{"formula": "In1 Mo1 Ti2", "sg": "#123", "xc": "r²SCAN", "V/N [Å³ per atom]": 17}
{"formula": "ScBO3 (scandium borate)", "sg": "#15", "case": "(010) surface", "xc": "r²SCAN", "surface energy [J m-2]": 0.8}